Simulation summary

## P₂Pd in I4/mmm, No. 139
vdW-DF-C09 results
volume: 15 A^3/atom

## HgZnS₂ in P3m1, No. 156
r2SCAN meta-GGA results
remark: doubtful: it includes the strain energy of another functional's geometry
ΔEf: -0.6 eV per atom

## WSTe in R3m, No. 160, +0.5% biaxial strain in the (0001) plane
PBE+D3(BJ) results
lowest zone-center optical phonon frequency (negative if imaginary): 152.7 cm-1
relative permittivity εr (electronic contribution, averaged over directions): 15.01
long-wavelength index of refraction (isotropic average): 3.874

## Mo₄SSe₇ in Pm, No. 6, +2.4% uniaxial strain along [100], other dimensions held
GFN1-xTB (tight binding) results
remark: doubtful: it relaxed to a cell whose proportions differ from the given one's by over 8%
mh* (harmonic average over directions): 1.258 mₑ
strain-induced change in total energy: 4.388 meV/atom
σ_uniaxial (tensile > 0): 2.848 GPa

## Ca₇MnIr₂O₁₂ in R32, No. 155
PBE+U results
a: 9.361 angstrom
unit-cell parameter c: 11.17 angstrom

## Ba₂LaVO₆ in I4/m, No. 87
DFT (PBE) results
volume: 16 A^3/atom

## SiO₂ in C2, No. 5
MACE-MPA-0 (machine-learned potential) results
ΔEf: -2.9 eV per atom
observed: SiO2 (phase not stated): formation enthalpy = -910.9 kJ/mol (298 K)

## Be₁₂Hf in I4/mmm, No. 139
DFT (PBE) results
N(E) within ~0.4 eV of EF: 0.192 states/eV per atom